r²SCAN run on hexagonal Al3 Nb2 Pd1 (space group #194), (10-10)-oriented surface, 13.5 Å thin film finished: average nearest-neighbor distance = 2.605 Å, film thickness t from the outermost nuclear positions = 12.28 Å, separation of the closest pair of atoms = 2.428 Å
GGA-PBEsol run on PuAl4 (space group Imma), (100) surface, 6.6 Å film (remark: not the ground state) finished: average nearest-neighbor distance = 2.772 Å, film thickness t from the outermost nuclear positions = 4.575 Å, separation of the closest pair of atoms = 2.650 Å
r²SCAN run on rhombohedral Pb1 Sn1 Te2 (space group #166), (11-20)-oriented surface, 4.5 Å thin film finished: average nearest-neighbor distance = 2.987 Å, film thickness t from the outermost nuclear positions = 2.341 Å, separation of the closest pair of atoms = 2.947 Å
r²SCAN run on trigonal Ca6 O1 Sn2 (space group #164), (0001)-oriented surface, 11.3 Å thin film finished: average nearest-neighbor distance = 2.627 Å, film thickness t from the outermost nuclear positions = 8.472 Å, separation of the closest pair of atoms = 2.345 Å
r²SCAN run on tetragonal Al4 Mo2 Sc1 (space group #139), (101)-oriented surface, 8.2 Å thin film finished: average nearest-neighbor distance = 2.615 Å, film thickness t from the outermost nuclear positions = 6.683 Å, separation of the closest pair of atoms = 2.432 Å
GGA-PBEsol run on monoclinic Gd1 Nb1 O4 (space group #13), (010)-oriented surface, 10.9 Å thin film finished: average nearest-neighbor distance = 1.935 Å, film thickness t from the outermost nuclear positions = 10.13 Å, separation of the closest pair of atoms = 1.829 Å
HSE run on monoclinic Cu2 S3 Se1 Si1 Zn1 (space group #8), (010)-oriented surface, 7.4 Å thin film finished: average nearest-neighbor distance = 2.192 Å, film thickness t from the outermost nuclear positions = 7.671 Å, separation of the closest pair of atoms = 2.054 Å
r²SCAN run on orthorhombic Ca1 Cu1 La1 Ni1 (space group #38), (110)-oriented surface, 4.3 Å thin film finished: average nearest-neighbor distance = 2.613 Å, film thickness t from the outermost nuclear positions = 3.286 Å, separation of the closest pair of atoms = 2.355 Å
GGA-PBEsol run on Hf3 Pt2 Sc1, thin (110)-oriented layer, thickness: approx. 8 Å, indexing: ordered cell, substitution: Y for outermost Sc finished: average nearest-neighbor distance = 2.650 Å, thickness t measured between outermost atomic centres = 7.455 Å, nearest-neighbour distance from a substitution site to the rest of the slab = 2.844 Å
GGA-PBEsol run on tetragonal Ge1 Mn1 Y1 (space group #129), (100)-oriented surface, 11.8 Å thin film finished: average nearest-neighbor distance = 2.575 Å, film thickness t from the outermost nuclear positions = 9.931 Å, separation of the closest pair of atoms = 2.390 Å
r²SCAN run on hexagonal Hf1 Po1 (space group #194), (10-10)-oriented surface, 9.6 Å thin film finished: average nearest-neighbor distance = 2.905 Å, film thickness t from the outermost nuclear positions = 8.353 Å, separation of the closest pair of atoms = 2.842 Å
GGA-PBEsol run on MnAl2Ge, (001) film, about 8 Å thick (on the ordered crystal's own axes), with Ga for the outermost Al finished: average nearest-neighbor distance = 2.511 Å, thickness t measured between outermost atomic centres = 7.122 Å, nearest-neighbour distance from a substitution site to the rest of the slab = 2.706 Å
r²SCAN run on rhombohedral Au2 Cu1 Ga1 Sc4 (space group #166), (11-20)-oriented surface, 9.4 Å thin film finished: average nearest-neighbor distance = 2.756 Å, film thickness t from the outermost nuclear positions = 7.367 Å, separation of the closest pair of atoms = 2.691 Å
r²SCAN run on monoclinic Ag1 Ca2 Cu2 (space group #15), (010)-oriented surface, 5.6 Å thin film finished: average nearest-neighbor distance = 2.611 Å, film thickness t from the outermost nuclear positions = 3.929 Å, separation of the closest pair of atoms = 2.379 Å
HSE run on monoclinic As1 Ca2 N1 Zn1 (space group #11), (010)-oriented surface, 5.7 Å thin film finished: average nearest-neighbor distance = 2.194 Å, film thickness t from the outermost nuclear positions = 5.101 Å, separation of the closest pair of atoms = 1.833 Å
r²SCAN run on monoclinic Ag1 Pd4 Sn1 (space group #12), (100)-oriented surface, 4.2 Å thin film finished: average nearest-neighbor distance = 2.702 Å, film thickness t from the outermost nuclear positions = 2.668 Å, separation of the closest pair of atoms = 2.668 Å
r²SCAN run on TaCoNiSi3 (space group R3m), (11-20) surface, 7.7 Å film finished: average nearest-neighbor distance = 2.291 Å, film thickness t from the outermost nuclear positions = 5.893 Å, separation of the closest pair of atoms = 2.244 Å
HSE run on monoclinic As1 In3 P2 (space group #5), (100)-oriented surface, 6.3 Å thin film finished: average nearest-neighbor distance = 2.550 Å, film thickness t from the outermost nuclear positions = 4.877 Å, separation of the closest pair of atoms = 2.513 Å
r²SCAN run on BaCaSi (space group Pnma), (100) surface, 4.2 Å film finished: average nearest-neighbor distance = 3.175 Å, film thickness t from the outermost nuclear positions = 3.052 Å, separation of the closest pair of atoms = 3.060 Å
HSE run on AgAlO2 (space group I-42d), (110) surface, 8.7 Å film finished: average nearest-neighbor distance = 1.851 Å, film thickness t from the outermost nuclear positions = 7.888 Å, separation of the closest pair of atoms = 1.671 Å
r²SCAN run on tetragonal Ir4 Mo5 Ni1 (space group #123), (101)-oriented surface, 10.8 Å thin film finished: average nearest-neighbor distance = 2.605 Å, film thickness t from the outermost nuclear positions = 9.996 Å, separation of the closest pair of atoms = 2.475 Å
r²SCAN run on L10 PdCd, (110)-oriented surface, 6.4 Å thin film finished: average nearest-neighbor distance = 2.781 Å, film thickness t from the outermost nuclear positions = 4.541 Å, separation of the closest pair of atoms = 2.723 Å
GGA-PBEsol run on rhombohedral Co4 Cu1 (space group #166), (10-11)-oriented surface, 8.5 Å thin film finished: average nearest-neighbor distance = 2.373 Å, film thickness t from the outermost nuclear positions = 7.714 Å, separation of the closest pair of atoms = 2.333 Å
GGA-PBEsol run on rhombohedral Co5 Rh2 (space group #166), (11-20)-oriented surface, 5.1 Å thin film finished: average nearest-neighbor distance = 2.378 Å, film thickness t from the outermost nuclear positions = 3.923 Å, separation of the closest pair of atoms = 2.307 Å
r²SCAN run on Ti8Si (space group I4/mmm), (100) surface, 8.6 Å film finished: average nearest-neighbor distance = 2.666 Å, film thickness t from the outermost nuclear positions = 7.096 Å, separation of the closest pair of atoms = 2.375 Å
r²SCAN run on triclinic ordered In0.25Ga0.75P0.25Sb0.75 (space group #1), (010)-oriented surface, 6.4 Å thin film finished: average nearest-neighbor distance = 2.529 Å, film thickness t from the outermost nuclear positions = 5.104 Å, separation of the closest pair of atoms = 2.334 Å
r²SCAN run on Nb7Fe6 (space group R-3m), (10-11) surface, 12.6 Å film finished: average nearest-neighbor distance = 2.591 Å, film thickness t from the outermost nuclear positions = 12.14 Å, separation of the closest pair of atoms = 2.403 Å
r²SCAN run on orthorhombic Cd1 Pb2 Se1 Te2 (space group #44), (010)-oriented surface, 12.4 Å thin film finished: average nearest-neighbor distance = 2.938 Å, film thickness t from the outermost nuclear positions = 9.791 Å, separation of the closest pair of atoms = 2.835 Å
r²SCAN run on trigonal Ga1 Ir3 Sc2 (space group #164), (10-10)-oriented surface, 7.6 Å thin film finished: average nearest-neighbor distance = 2.585 Å, film thickness t from the outermost nuclear positions = 6.691 Å, separation of the closest pair of atoms = 2.481 Å
HSE run on trigonal B1 Ga1 N1 P1 (space group #156), (11-20)-oriented surface, 4.8 Å thin film finished: average nearest-neighbor distance = 1.684 Å, film thickness t from the outermost nuclear positions = 3.600 Å, separation of the closest pair of atoms = 1.394 Å
r²SCAN run on Fe2CoPd3 (space group P4/mmm), (110) surface, 11.2 Å film finished: average nearest-neighbor distance = 2.604 Å, film thickness t from the outermost nuclear positions = 9.624 Å, separation of the closest pair of atoms = 2.559 Å
GGA-PBEsol run on Mg3YSc3, (0001) film, about 13 Å thick (on the ordered crystal's own axes), with Cd for the outermost Mg finished: average nearest-neighbor distance = 3.067 Å, thickness t measured between outermost atomic centres = 10.73 Å, nearest-neighbour distance from a substitution site to the rest of the slab = 3.023 Å